Computed values

| Crystal | Case | Theory | Remark | Lower limit of log10 of the uptake rate on H-covered Ru over that on SiOCH (150 °C) | Upper limit of log10 of the uptake rate on H-covered Ru over that on SiOCH (150 °C) |
|---|---|---|---|---|---|
| Ru(0001), with a full layer of H in fcc hollows versus methylated amorphous SiO2 (a model of SiOCH), with 2.8 Si-CH3 and 1.4 OH per nm² | initial uptake of bis(ethylcyclopentadienyl)ruthenium after the inhibitor (dimethylamino)trimethylsilane (100 Pa; a layer with a one-molecule gap in each cell wherever it stays, which leaves SiOCH with none), precursor at 10 Pa | transition-state theory on rev-vdW-DF2//r2SCAN+rVV10 (no better than guessing on published processes) | this method missed its lab check on sticking probabilities; first steps on ideal surfaces, not a film's selectivity; one patch of a glass that a learned potential made; the limits are for a further step that takes 1 s or no time; the slab may have a lower form; this approach missed its lab check on selectivity; uptake on H-covered Ru may be too high; uptake on SiOCH may be too high | 4.0 | 7.0 |